Simulation summary

Formula & Symmetry & Case & Functional & Remark & Result \\
\hline
beta-Ga2O3 & C2/m & gold-for-gallium substitution, charge +1, spin 1/2, on the Ga site with 6 O at a mean 2.00 Å, about C1 symmetry, nucleus: Ga with 6 O at 1.91 to 2.19 Å, 3.17 Å from the atom with the most spin & hybrid DFT (HSE06) & - & ⁶⁹Ga quadrupole coupling constant 16.9 MHz; nuclear quadrupole coupling asymmetry η 0.28; local spin population from Voronoi analysis -0.002 electrons; l = 0 projected spin population in the atom's PAW sphere -0.001 electrons; atomic p spin population ρ_p (PAW sphere) -0.001 electrons \\
(0001) surface of β-Si3N4 terminated by NH2 (6.0 nm⁻²) and NH (6.0 nm⁻²) & - & etch step (*N)2(*NH)Si(SH) + HF(g) → (*N)2(*NH)SiF + H2S(g) (HF replacing SH), periodic slab with a lateral area of 1.50 nm² & transition-state theory on r2SCAN+rVV10 & this method missed its lab check on barriers & log₁₀ of the surface reaction rate constant k (s⁻¹) from the adsorbed state at 25 °C -22.2; log₁₀ of the surface reaction rate constant k (s⁻¹) from the adsorbed state at 250 °C -7.3; log₁₀ of the surface reaction rate constant k (s⁻¹) from the adsorbed state at 600 °C 0.7 \\
uncoated rutile-phase GeO2(110) & - & ordered monolayer of the alcohol C8H18O (R-OH → RO* + H*, R = octyl, H* on a surface anion), packing density 2.8 molecules/nm², 1 per supercell & rev-vdW-DF2 & this kind of calculation missed its lab check; sensitive to the slab's thickness; such changes were mostly too negative & work function shift relative to the uncoated surface, from the vacuum potential step in the absence of band bending -1.66 eV \\
elementary step CH3OH* → CH2OH* + H* on C2H5-covered Ru(0001) with 5.9 preadsorbed C2H5 per nm² & - & simulation cell of 1.02 nm² in the surface plane & RPBE//rev-vdW-DF2 & the barrier may be too high, as the path starts above the reactants' lowest state; it binds differently on the clean surface & transition-state energy relative to that on the clean surface, both referenced to the gas phase 1.09 eV \\
adsorbate-free Al (111) facet & - & Cl atom (bonded to Si) of intact adsorbed SiHCl3, adsorbed at an areal density of 0.91/nm² & r2SCAN ΔSCF on r2SCAN+rVV10 geometries & not checked against measurements; partly dissociated, with a bond stretched by over 18%; at best metastable, as a reacted form is lower & Cl 2p3/2 BE shift, initial-state part (adsorbate-free surface WF added, reference: Cl bonded to Si in gas-phase SiHCl3) -1.04 eV \\
adsorbate-free Ta (110) facet & - & C atom (bonded to 3 H and Si; one of 3 alike) of intact adsorbed SiMe3(NMe2), adsorbed at an areal density of 0.81/nm² & r2SCAN+rVV10 & - & C–H bond length 1.09 angstrom; C–Si bond length 1.87 angstrom; vertical position with respect to the top non-H surface atom prior to adsorption 5.4 angstrom \\
Pd2Si & P-62m & cadmium-for-palladium substitution, lowest of the nonequivalent sites, elemental-reference or zero-vacancy-energy bounds for the rich limits, equilibrium with other compounds disregarded & DFT (r2SCAN) & not checked against measurements & solution energy of Cd under Pd-rich conditions, relative to bulk Cd 1.06 eV; solution energy of Cd under Si-rich conditions, relative to bulk Cd 0.02 eV \\
wurtzite AlN & - & sulfur-for-nitrogen substitution complexed with a silicon-for-aluminum substitution, most stable configuration of each charge state & DFT (r2SCAN) & not checked against measurements & transition level ε(+/0) measured from the VBM 3.80 eV; pressure derivative of the (+1/0) level position above the valence-band maximum 14 meV/GPa; pressure coefficient of the (+1/0) transition level relative to the conduction band, as depth below the CBM 28 meV/GPa \\
fluorinated wurtzite ZnO(10-10) with 11.9 F/nm² & - & ligand transfer F* + B(NMe2)3 → NMe2* + BF(NMe2)2, which hands NMe2 to a top Zn atom (originally bonded to 4 F and 1 O), lateral cell area of 1.34 nm² & HSE06-D3(BJ)//r2SCAN+rVV10 & not checked against measurements; other bonds change too; the surface is metastable, as it has a lower form & energy change from the separated reactants to the products as adsorbed, desorption not included -0.91 eV \\
amorphous In-Ga-Zn-O (In:Ga:Zn = 2:1:3) & - & random O atom, pristine & r2SCAN with half a core hole & such values missed their lab check; a learned potential made the glass & site-averaged O K-edge XANES onset energy (56 sites, 0.25 Mb cross-section criterion, 1 eV broadening, energy scale aligned with the measured ZnO peak) 531.92 eV; photon energy at which the O K-edge absorption cross-section rises to 0.25 Mb (lowest of 56 sites, 1 eV broadening, calibrated on the experimental ZnO peak) 530.88 eV; highest O K-edge XAS onset energy among 56 sites (at a cross section of 0.25 Mb, broadened by 1 eV, aligned to the experimental ZnO peak) 532.85 eV; spread (1 s.d.) of the X-ray absorption onset at the oxygen K edge among 56 sites 0.50 eV; photon energy at which the O K-edge cross-section first reaches 0.25 Mb, averaged over the 3 sites bonded to 1 Ga and 2 Zn (1 eV broadening, calibrated to the measured ZnO peak) 532.22 eV; photon energy at which the O K-edge cross-section first reaches 0.25 Mb, averaged over the 3 sites bonded to 1 Ga and 3 Zn (1 eV broadening, calibrated to the measured ZnO peak) 532.53 eV \\
Ta4N5 & I4/m & Hf migration by the interstitial mechanism & DFT (r2SCAN) & - & QTAIM (Bader) net atomic charge of Hf at the saddle point 2.21 e; local magnetic moment on Hf in the transition state 0 μB; defect relaxation volume in the saddle-point configuration 20.0 Å3; minimum Hf-N distance at the transition state 2.09 angstrom \\
wurtzite BeO & P6_3mc & boron-for-beryllium substitution, total spin moment of 1 μB in the 0 charge state and 0 μB in the -1 charge state & DFT (r2SCAN) & one charge is never the lowest (negative U) & ΔQ (0/-1) 1.56 amu^½ Å; largest single-atom relaxation between charge states 0 and -1 0.26 angstrom \\
monoclinic ZrO2 & P21/c & Mg on Zr's site next to Ta on Zr's site, charge -2, spin 1/2, about C1 symmetry, nucleus: Zr with 7 O at 2.06 to 2.28 Å, 3.45 Å from the atom with the most spin & hybrid DFT (HSE06) & hardly checked against measurements for such a metal; the isotropic part is numerically unsure by about 3 MHz; the isotropic part lacks core polarization & A(⁹¹Zr) principal value (smallest in magnitude) -10.5 MHz; ⁹¹Zr hyperfine interaction tensor eigenvalue of second-largest magnitude -11.8 MHz; ⁹¹Zr hyperfine interaction tensor eigenvalue of greatest magnitude -12.4 MHz \\
bare Cu(111) & - & surface Cu atom (bonded to 9 Cu, and to Si of the adsorbate; level with the adsorbate-free surface's top heavy atom) beside reacted SiH2Br2 (split into BrH2Si (on Cu) and Br (on Cu)), coverage 1.14 per nm² & r2SCAN on r2SCAN+rVV10 geometries & other products may be lower & net Bader charge of the copper atom in the ground state -0.10 e; Bader charge on core-ionised Cu, counting the hole's positive charge 0.42 e \\
uncovered MgO(100) & - & band of the C-H stretch of CH3 bonded to N (the 3rd highest in wavenumber of 3 such; 2 modes per cell) at the reacting site after the step SiMe3(NMe2) → SiMe3* + NMe2*, lateral cell size 1.4 nm² & r2SCAN+rVV10 & such values missed their lab check in r2SCAN+rVV10; the product may have lower forms & min. harmonic freq. in the band 2678 1/cm; position of the band's highest-lying mode in the harmonic approximation 2692 1/cm \\
the gas-phase oxidative addition Rh(C2H4)2(acac) + CH3CH2I → Rh(C2H4)2(C2H5)(acac)I & - & acac: acetylacetonate & ωB97X-D3(BJ) & - & Δ‡S at 298 K and 1 bar (singlet PES, referenced to separated reactants) -177.6 J/(mol K); zero-point energy correction to the activation enthalpy from separated reactants (singlet pathway) 0.9 kJ/mol \\